Simulation summary

## fluorinated m-HfO2(-111) with 18.3 F/nm², reaction Hf* + 4 F* + HBr(g) → Hf vacancy + HfF3Br(g) + HF(g) at a top Hf atom (originally bonded to already come out onto the surface, 6.3 Å from its site, and has 6 F), on a reconstructed surface, cell area 1.31 nm²
rev-vdW-DF2//r2SCAN+rVV10 results
remark: r2SCAN+rVV10 missed its lab check on which materials etch; the surface has many rebuilt forms, and lower ones may exist; the surface is metastable, as it has a lower form
overall reaction energy per atom removed: 2.46 eV